## CHOH adsorbed on ethylbenzene-precovered Ru(101̄5) (1.8 PhEt/nm²), 1.69 nm² cell, PhEt: ethylbenzene
optB88-vdW//rev-vdW-DF2 results
remark: the same calculation in rev-vdW-DF2 missed its lab check on clean surfaces; the clean surface's cell may differ in width
weakening of adsorption relative to the clean surface (positive if weaker): 0.00 eV

## Ir(C₂H₄)₂(acac) on Ir(211) with 5.5 H atoms nm⁻² preadsorbed, 1.82 nm² cell, acac: acetylacetonate
optB88-vdW//rev-vdW-DF2 results
remark: the same calculation in rev-vdW-DF2 missed its lab check on clean surfaces; it may split as it lands
weakening of adsorption relative to the clean surface (positive if weaker): 1.11 eV